Simulation summary

1. amorphous InGaZnO4 of low density (5.53 g/cm³), In atom (bonded to 4 O; to 5 O without the defect; 2.55 Å from the defect) at an O vacancy holding one H (charge +1; as H on metal; the missing O was bonded to 3 In and 1 Ga; nearest metals Ga at 1.9 Å, In at 2.3 Å, In at 2.4 Å, In at 2.5 Å and In at 3.0 Å): LAK on r²SCAN geometries (remark: such values missed their lab check, which had only other elements; a learned potential made the glass) quadrupole coupling C_Q of ¹¹⁵In -255 MHz